Simulation summary

crystal	space group	method	result	expt.
monoclinic Pd2 Sc1	C2/m	r2SCAN meta-GGA	imaginary part of the interband dielectric function at 0.5 eV 24; imaginary part of the interband dielectric function at 0.75 eV 26; imaginary part of the interband dielectric function at 1 eV 28; imaginary part of the interband dielectric function at 1.25 eV 22; imaginary part of the interband dielectric function at 1.5 eV 18; imaginary part of the interband dielectric function at 2 eV 19	-
monoclinic Ba2 Co1 O6 Ti1	C2/m	r²SCAN+U shifted to the HSE06 gap	calculated E$_{onset}$ − E$_{g}$ 0.05 eV; direct absorption edge (α = 10 μm⁻¹) 2.41 eV; absorption coefficient at 589 nm from direct transitions 1.9 per μm; ideal solar cell efficiency for a 0.5 μm thick absorber with direct absorption only 20.6 %	-
rhombohedral C1 N2 O2 Ti5	R$\bar{3}$m	r2SCAN meta-GGA	shortest Ti–N distance 2.07 Å; shortest Ti–C distance 2.08 Å; shortest Ti–O distance 2.18 Å	-
monoclinic I5 P1 Sr4	C2/m	r²SCAN+rVV10	electron effective mass m$_{n}$* (density of states) 1.3 m_0; 300 K effective density of conduction-band states N$_{C}$ 3.8e+19 cm^-3; energy separation to the next conduction band 0.32 eV; effective mass (holes) 1.4 m_0; DOS effective mass m*$_{DOS}$ (holes) 2.4 m_0; effective density of states in the valence band at room temperature 9.1e+19 cm^-3	-
tetragonal Ag2 Se4 V1	P$\bar{4}$2m	r²SCAN+rVV10	number of 4d electrons per silver atom in filled states 9.7; occupied Ag 4d band center relative to the Fermi level -4.12 eV; number of 3d electrons per vanadium atom in filled states 3.9; occupied V 3d band center relative to the Fermi level -2.26 eV; number of 4p electrons per selenium atom in filled states 4.5; occupied Se 4p band center relative to the Fermi level -2.50 eV	-
Sr3ZnRu2O9	P-3m1	r2SCAN meta-GGA	electron effective mass in the ab plane 2.4 m_0; electron effective mass along c 8.7 m_0	-
rhombohedral CrO(OH) (chromium oxide hydroxide)	R3m	r²SCAN+U+rVV10	asymptotic Curie temperature -35 K	CrO(OH) (phase not stated): Curie-Weiss temperature -276 K (powder, 66 to 530 K, static magnetic susceptibility)
monoclinic Ce1 K2 La1 Te4	P2/m	r²SCAN+rVV10 shifted to the HSE06 gap	calculated E$_{onset}$ − E$_{g}$ 1.01 eV; direct absorption edge (α = 10 μm⁻¹) 3.64 eV; absorption coefficient at 589 nm from direct transitions 0.00 per μm; ideal solar cell efficiency for a 0.5 μm thick absorber with direct absorption only 5.5 %	-